DFT results

When Ag4Zn2Si2Se3S5 [P1] (+3% uniaxial strain along [100]) is calculated with PBEsol (remark: doubtful), the mean electronic relative permittivity is 7.380 and the long-wavelength refractive index (mean over directions) is 2.717.

When In4AlP3Sb2 [Imm2] is calculated with PBEsol (remark: without LO-TO splitting), the highest zone-center phonon is 356 cm-1.

We ran PBEsol on TiNbCu [P4/nmm] and found that its resistivity times mean free path, ρλ (along c) is 15.91 10⁻¹⁶ Ω m².

When TiMo3Ga2C2 [P3m1] is calculated with LDA, the calculated band gap is 0.0 eV.

We ran r2SCAN on Nb5V [C2/m] and found that its lowest optical phonon at the zone centre (negative if imaginary) is 114.3 cm⁻¹.

When L12 Fe3Ga [Pm-3m] is calculated with optB86b-vdW (remark: without LO-TO splitting), the highest zone-center phonon is 295 cm-1.

We ran PBEsol on Rb2Li2TeSe [Imma] (+1% uniaxial strain along [001]) (remark: without LO-TO splitting) and found that its highest zone-center phonon is 341 cm-1.

We ran HSE06+D3(BJ) on Re2MoS5Te [Cm] and found that its volume is 18 Å³/atom.